Calculated properties

Q: What does PBEsol give for the (010) surface of Sb4Te5Se (Cm) (6.3 Å film)?
A: The average nearest-neighbor distance is 2.793 Å, the film thickness t from the outermost nuclear positions is 6.342 Å and the minimum nearest-neighbour distance is 2.561 Å.

Task: estimate the r²SCAN+D3(BJ) result for a 2D sheet of InSbSeTe2 (No. 160) (3 monolayers).
Answer: average nearest-neighbor distance 2.922 Å, vertical distance between the top and bottom atoms 26.77 Å and mean layer spacing 9.997 Å

Q: What does LDA give for a sheet of Fe2SeS?
A: The average nearest-neighbor distance is 2.161 Å, the vertical distance between the top and bottom atoms is 2.768 Å, the unit-cell parameter a is 5.028 Å, the cell length b is 5.031 Å, the average distance d_avg from S to the 4 nearest atoms is 2.126 Å and the average distance d_avg from Se to the 4 nearest atoms is 2.265 Å.

Task: estimate the PBE result for the (11-20) face of L11 CuPt (No. 166) (6.8 Å thick film).
Answer: average nearest-neighbor distance 2.593 Å, film thickness t from the outermost nuclear positions 5.265 Å and minimum nearest-neighbour distance 2.573 Å

Task: estimate the PBEsol result for the (110) face of bcc iron (No. 229) (5.9 Å thick film).
Answer: average nearest-neighbor distance 2.425 Å, film thickness t from the outermost nuclear positions 3.998 Å and minimum nearest-neighbour distance 2.425 Å

Q: What does PBEsol give for the (110) face of FeMnV2 (No. 123) (6.0 Å thick film)?
A: The average nearest-neighbor distance is 2.395 Å, the film thickness t from the outermost nuclear positions is 4.093 Å and the minimum nearest-neighbour distance is 2.331 Å.

Q: What does PBEsol give for a (11-20) slab of ordered Ga0.5Al0.5P (~8 Å slab cut parallel to {110} of the cubic parent structure, with As occupying the outermost P sites)?
A: The average nearest-neighbor distance is 2.354 Å, the vertical distance between the top and bottom atoms is 6.535 Å and the nearest-neighbour distance from a substitution site to the rest of the slab is 2.397 Å.

Q: What does PBE give for the (001) face of NaCl-type lutetium nitride (14.3 Å thick film)?
A: The average nearest-neighbor distance is 2.320 Å, the film thickness t from the outermost nuclear positions is 11.76 Å and the minimum nearest-neighbour distance is 2.291 Å.

Task: estimate the PBEsol result for the (10-10) face of Hf2N3Ti (No. 164) (8.1 Å thick film).
Answer: average nearest-neighbor distance 2.077 Å, film thickness t from the outermost nuclear positions 6.975 Å and minimum nearest-neighbour distance 1.914 Å

Q: What does PBE give for the (11-20) face of CWZr (No. 156) (7.9 Å thick film)?
A: The average nearest-neighbor distance is 2.120 Å, the film thickness t from the outermost nuclear positions is 6.492 Å and the minimum nearest-neighbour distance is 1.998 Å.

Task: estimate the PBEsol result for the (001) face of orthorhombic platinum silicide (8.9 Å thick film).
Answer: average nearest-neighbor distance 2.400 Å, film thickness t from the outermost nuclear positions 7.881 Å and minimum nearest-neighbour distance 2.369 Å

Task: estimate the PBEsol result for the (11-20) face of ordered In0.75Al0.25N (No. 156) (6.9 Å thick film).
Answer: average nearest-neighbor distance 2.001 Å, film thickness t from the outermost nuclear positions 5.488 Å and minimum nearest-neighbour distance 1.801 Å

Task: estimate the PBE+D3(BJ) result for a 2D sheet of 2H-tantalum disulfide (2 monolayers).
Answer: average nearest-neighbor distance 2.468 Å, vertical distance between the top and bottom atoms 9.031 Å and mean layer spacing 5.891 Å

Q: What does PBEsol give for the (0001) face of HfSn2 (No. 180) (7.6 Å thick film)?
A: The average nearest-neighbor distance is 2.974 Å, the film thickness t from the outermost nuclear positions is 5.300 Å and the minimum nearest-neighbour distance is 2.863 Å.

Task: estimate the PBE result for the (110) surface of NiCuAl2 (P4/mmm) (8.3 Å film).
Answer: average nearest-neighbor distance 2.491 Å, film thickness t from the outermost nuclear positions 6.385 Å and minimum nearest-neighbour distance 2.411 Å

Q: What does PBEsol give for the (100) surface of Zn2SeS (Pmn21) (3.9 Å film)?
A: The average nearest-neighbor distance is 2.274 Å, the film thickness t from the outermost nuclear positions is 2.471 Å and the minimum nearest-neighbour distance is 2.238 Å.